{"compound": "monoclinic NbO5V", "space_group": "Pm, monoclinic", "system": "(001) in-plane biaxial strain of -0.8%", "method": "GGA-PBEsol", "lattice constant a [Å]": 3.745, "cell parameter along the b axis [Å]": 3.584, "c [Å]": 6.425, "ρ [g/cm^3]": 4.393, "average nearest-neighbor distance [Å]": 1.803, "min. Nb–1NN distance [Å]": 1.874}
{"compound": "rhombohedral InN4ScY2", "space_group": "R3m, rhombohedral", "system": "(0001) in-plane biaxial strain of -3%", "method": "GGA-PBEsol", "lattice constant a [Å]": 3.252, "c [Å]": 32.78, "ρ [g/cm^3]": 6.533, "average nearest-neighbor distance [Å]": 2.301, "min. In–1NN distance [Å]": 2.304, "longest In bond length in the first coordination shell [Å]": 2.329}
{"compound": "monoclinic N4NbO4Ta3", "space_group": "Cm, monoclinic", "system": "(100) in-plane biaxial strain of -2%", "method": "r²SCAN", "lattice constant a [Å]": 13.26, "cell parameter along the b axis [Å]": 3.785, "c [Å]": 6.606, "ρ [g/cm^3]": 7.885, "average nearest-neighbor distance [Å]": 1.934, "min. Nb–1NN distance [Å]": 1.902}
{"compound": "tetragonal MoO5W", "space_group": "I4mm, tetragonal", "system": "pressure: 5 GPa", "method": "GGA-PBE", "lattice constant a [Å]": 5.250, "c [Å]": 8.794, "ρ [g/cm^3]": 4.930, "average nearest-neighbor distance [Å]": 1.864, "min. O–1NN distance [Å]": 1.825, "longest O bond length in the first coordination shell [Å]": 1.896}
{"compound": "cubic Ba2O6SnZr", "space_group": "Fm-3m, cubic", "system": "pressure: 2 GPa", "method": "GGA-PBEsol", "lattice constant a [Å]": 8.267, "ρ [g/cm^3]": 6.825, "average nearest-neighbor distance [Å]": 2.234, "min. Ba–1NN distance [Å]": 2.923, "longest Ba bond length in the first coordination shell [Å]": 2.923, "volumetric strain [%]": -1.214}
{"compound": "rhombohedral CMoSiTa", "space_group": "R3m, rhombohedral", "system": "(0001) in-plane biaxial strain of -0.8%", "method": "r²SCAN", "lattice constant a [Å]": 3.081, "c [Å]": 19.66, "ρ [g/cm^3]": 9.771, "average nearest-neighbor distance [Å]": 2.273, "min. Mo–1NN distance [Å]": 2.101, "longest Mo bond length in the first coordination shell [Å]": 2.101}
{"compound": "tetragonal CoO6Sr2V", "space_group": "P4/mmm, tetragonal", "method": "GGA-PBEsol", "lattice constant a [Å]": 3.805, "c [Å]": 7.542, "ρ [g/cm^3]": 5.796, "average nearest-neighbor distance [Å]": 2.025}
{"compound": "NiAs-type MoN", "space_group": "P63/mmc", "system": "-3% uniaxial strain along [0001]", "method": "GGA-PBE", "lattice constant a [Å]": 2.881, "c [Å]": 5.519, "ρ [g/cm^3]": 9.204, "average nearest-neighbor distance [Å]": 2.161, "min. N–1NN distance [Å]": 2.161, "longest N bond length in the first coordination shell [Å]": 2.161, "observed": "unstrained MoN (phase not stated): density 9180 kg/m³"}
{"compound": "orthorhombic AlGaP2", "space_group": "Pmn21, orthorhombic", "system": "(001) in-plane biaxial strain of -3%", "method": "GGA-PBEsol", "lattice constant a [Å]": 3.742, "cell parameter along the b axis [Å]": 7.483, "c [Å]": 5.606, "ρ [g/cm^3]": 3.356, "average nearest-neighbor distance [Å]": 2.335, "min. Al–1NN distance [Å]": 2.341}
{"compound": "trigonal S2SeZn3", "space_group": "P3m1, trigonal", "system": "(0001) in-plane biaxial strain of -1%", "method": "GGA-PBEsol", "lattice constant a [Å]": 3.810, "c [Å]": 19.03, "ρ [g/cm^3]": 4.710, "average nearest-neighbor distance [Å]": 2.336, "min. S–1NN distance [Å]": 2.307, "longest S bond length in the first coordination shell [Å]": 2.329}
{"compound": "wurtzite carborundum", "system": "+1% uniaxial deformation along [0001]", "method": "GGA-PBE", "lattice constant a [Å]": 3.089, "c [Å]": 5.125, "ρ [g/cm^3]": 3.144, "average nearest-neighbor distance [Å]": 1.895, "min. C–1NN distance [Å]": 1.895, "longest C bond length in the first coordination shell [Å]": 1.921, "observed": "unstrained SiC (2H wurtzite, P63mc): density 3.2 g/cm³ (single crystal, X-ray density, X-ray diffraction); unstrained SiC (2H, P63mc): a = 3.076, c = 5.058 Å"}
{"compound": "trigonal CoIrRu", "space_group": "P3m1, trigonal", "system": "-1% uniaxial deformation along [11-20]", "method": "GGA-PBEsol", "lattice constant a [Å]": 2.641, "c [Å]": 6.336, "ρ [g/cm^3]": 15.38, "average nearest-neighbor distance [Å]": 2.553, "min. Ru–1NN distance [Å]": 2.535, "longest Ru bond length in the first coordination shell [Å]": 2.683}
{"compound": "CsLaAl2Ge2", "space_group": "Pmm2", "system": "-1.2% biaxial strain in the (001) plane", "method": "GGA-PBE", "lattice constant a [Å]": 4.301, "cell parameter along the b axis [Å]": 4.960, "c [Å]": 7.757, "ρ [g/cm^3]": 4.726, "average nearest-neighbor distance [Å]": 2.813, "min. Al–1NN distance [Å]": 2.442}
{"compound": "zinc-blende GaP", "space_group": "F-43m", "system": "at 3 GPa", "method": "GGA-PBEsol", "lattice constant a [Å]": 5.377, "ρ [g/cm^3]": 4.303, "average nearest-neighbor distance [Å]": 2.328, "average of the 4 shortest interatomic distances from the P site [Å]": 2.328, "observed": "GaP (cubic -43m, F-43m) at ambient pressure: density 4130 kg/m³; GaP (cubic, F-43m) at ambient pressure: a = 5.449 Å (300 K)"}
{"compound": "MnGaTaO5", "space_group": "C2/c", "method": "PBE+U", "lattice constant a [Å]": 6.421, "cell parameter along the b axis [Å]": 9.215, "c [Å]": 7.441, "∠(a, c) of the conventional cell [deg]": 113.2}
{"compound": "orthorhombic CoFe2Mn", "space_group": "Pmmm, orthorhombic", "system": "-2.25% uniaxial deformation along [100]", "method": "GGA-PBE", "lattice constant a [Å]": 2.752, "cell parameter along the b axis [Å]": 4.050, "c [Å]": 4.058, "ρ [g/cm^3]": 8.282, "average nearest-neighbor distance [Å]": 2.448, "min. Mn–1NN distance [Å]": 2.448}